DFT results

[DFT-HSE06] Zn5Pb2S5Te2 [R3m]: heat of formation = -0.6 eV per atom
[SCAN] ZnO2 [Pa-3], -1.5% equibiaxial strain in (001): calculated minimum direct band gap = 2.975 eV
[PBEsol+DMFT] Ir3Mn [P4/mmm], (110)-plane biaxial strain: +2.25%, cell clamped out of plane (remark: not the ground state): largest long-lived d-shell local moment in the paramagnetic state = 2.094 Bohr magnetons, maximum equal-time d-shell moment = 2.813 Bohr magnetons
[EAM (force field)] CuAg7 [Fmmm] (remark: without LO-TO splitting): highest optical phonon frequency at Γ = 183 cm^-1
[SevenNet-0 (machine-learned potential)] Ga2Al3As5 [Cm] (remark: without LO-TO splitting): highest optical phonon frequency at Γ = 320 cm^-1
[DFT-PBEsol] MoAs2 [C2/m], under uniaxial strain of +1.5% in the [001] direction (remark: without LO-TO splitting): highest optical phonon frequency at Γ = 308 cm^-1
[DFT-r2SCAN] InSb-IV [Cmcm]: DOS within ~0.4 eV of E_F = 0.376 states/eV per atom
[DFT-HSE06] AlGa2BP4 [Amm2]: min. optical phonon freq. at Γ (imag. as negative) = 90.08 cm^-1
[optB88-vdW] TaScY [I4mm]: calculated energy band gap = 0.0 eV
[DFT-HSE06] Al2InNP2 [P3m1]: calculated energy band gap = 0.8 eV
[DFT-PBEsol] In2CoPd [Fm-3m]: DOS within ~0.2 eV of E_F = 0.669 states/eV per atom, ⟨v_F⟩ = 4.384 10⁵ m/s, spin polarization near the Fermi level = -39.74 %, arithmetic mean of the Voigt and Reuss shear moduli = 32.14 GPa, VRH-averaged elastic modulus E = 89.41 GPa, stiffness matrix element C11 = 150.0 GPa
[revTPSS] Al2AsBi [C222], in the unit cell of Al2AsSb: calculated energy band gap = 0.8 eV
[DFT-HSE06] Al5BN6 [P31m], under uniaxial strain of +2% in the [0001] direction: calculated minimum direct band gap = 5.974 eV
[SCAN] GaB2P3 [P3m1] (remark: doubtful: the gap is so narrow that the bands may be inverted): reciprocal of the direction-averaged inverse hole effective mass = 0.286 m_e
[DFT-PBEsol] SnSiO4 [I41/a]: static dielectric constant ε_0 = 17
[DFT-r2SCAN] NaAsTe2 [R-3m]: atomic volume = 29 Å³/atom